Simulation summary

| Crystal | Space group | Method | Result |
|---|---|---|---|
| GaVTi₂ | P4/mmm | r2SCAN | lightness (L*) 77; a* coordinate in CIELAB color space 3; b* coordinate in CIELAB colour space -3; C* 4 |
| Pd6AuSb2 | C2/m | r2SCAN | ⟨V_Bader⟩(Pd) 16.1 Å3; ⟨V_Bader⟩(Au) 18.8 Å3; ⟨V_Bader⟩(Sb) 17.5 Å3 |
| AuNiSc₂ | Fm-3m | r2SCAN | imaginary part of the interband dielectric function at 3 eV 6.5; imaginary part of the interband dielectric function at 5 eV 11 |
| Y₂Si₂O₇ | P2₁/m | r2SCAN | ⟨V_Bader⟩(Y) 12.7 Å3; ⟨V_Bader⟩(Si) 2.8 Å3; ⟨V_Bader⟩(O) 16.1 Å3 |
| NbLaCa₂O₆ | R3 | r2SCAN | ⟨V_Bader⟩(Ca) 12.1 Å3; ⟨V_Bader⟩(La) 19.1 Å3; ⟨V_Bader⟩(Nb) 9.3 Å3; ⟨V_Bader⟩(O) 15.2 Å3 |
| Zn₃NiSr | Cmcm | r2SCAN | ⟨V_Bader⟩(Sr) 18.8 Å3; ⟨V_Bader⟩(Ni) 15.6 Å3; ⟨V_Bader⟩(Zn) 18.9 Å3 |
| Au₂LaSr₂ | P4/mbm | r2SCAN | distance between nearest gold atoms 3.11 angstrom; shortest La–Au distance 3.19 angstrom; shortest Sr–Au distance 3.31 angstrom |
| Ti₃InMg₂S₈ | R-3m | r2SCAN | total magnetic moment per atom 0.00 μ_B/atom |
| LiAg4F5 | I4 | r2SCAN | calculated band gap E_g 0.64 eV |
| CuGe2As3 | Cc | HSE06 | calculated band gap E_g 0.09 eV |
| RbSb₂Se₄ | P-1 | r²SCAN+rVV10 | electron band mass 0.61 m_0 |
| SnInIr | F-43m | r2SCAN | imaginary part of the interband dielectric function at 3 eV 11; imaginary part of the interband dielectric function at 5 eV 5.2 |
| Al₂Y₂Ge₂C | I4/mmm | r2SCAN | B_0 96 GPa |
| cubanite (CuFe2S3) | Pnma | r2SCAN | ⟨q_Bader⟩(Cu) 0.60 e; ⟨q_Bader⟩(Fe) 1.09 e; ⟨q_Bader⟩(S) -0.93 e |
| HgCuBa₂O₄ | P4/mmm | r²SCAN+U | EFG tensor eigenvalue V_zz for Ba 5.14 ×10²¹ V/m²; η of the EFG at Ba 0.00; magnitude of C_Q(Ba) 29.3 MHz; position of the highest-frequency peak in the barium NQR spectrum 14.7 MHz; EFG tensor eigenvalue V_zz for Cu -5.64 ×10²¹ V/m²; η of the EFG at Cu 0.00 |
| In₄AuAg₃Sr₂ | P-4m2 | r2SCAN | imaginary part of the interband dielectric function at 3 eV 4.4; imaginary part of the interband dielectric function at 5 eV 4.4 |
| ZnCs₂P₂Se₆ | P-1 | r²SCAN+rVV10 | calculated minimum direct energy gap 2.24 eV |
| NpPa₂O₆ | P-3m1 | r²SCAN+U | magnitude of the Pa spin magnetic moment with spin-orbit coupling 0.33 μ_B; magnitude of the Np spin magnetic moment with spin-orbit coupling 3.28 μ_B; total spin moment (SOC included) 4.67 μB per formula unit |
| AgPdHf | C2/m | r2SCAN | plasma frequency 4.30 eV; √⟨v_F²⟩ 6.19 ×10⁵ m/s; ρ·λ 17.1 ×10⁻¹⁶ Ω m²; ω_p,min 3.99 eV; maximum plasma energy ħω_p 4.50 eV; ρ_0λ along the best axis 15.8 ×10⁻¹⁶ Ω m² |
| Rh4PdGa3 | P4/mmm | r2SCAN | number of 4p electrons per gallium atom in filled states 2.0; band center ε_4p − E_F of occupied Ga states -4.21 eV |
| BaB4O7 | Pnma | r2SCAN | B_0 174 GPa |
| YBa₅O₆ | C2/m | r2SCAN | second-order elastic constant C44 40.3 GPa; second-order elastic constant C55 44.1 GPa; second-order elastic constant C66 39.0 GPa; second-order elastic constant C15 1.1 GPa; second-order elastic constant C25 -1.2 GPa; second-order elastic constant C35 0.1 GPa |
| simple cubic BiBaO₃ | - | r2SCAN | plasma frequency 4.06 eV; √⟨v_F²⟩ 8.10 ×10⁵ m/s; ρ·λ 26.1 ×10⁻¹⁶ Ω m² |
| FeGe4P4 | P1 | r²SCAN + spin-orbit coupling | spin-orbit-induced spin splitting in the valence band 8 meV; spin splitting Δ_CB 0.00 meV; CB spin-splitting coefficient α 0.06 eV Å |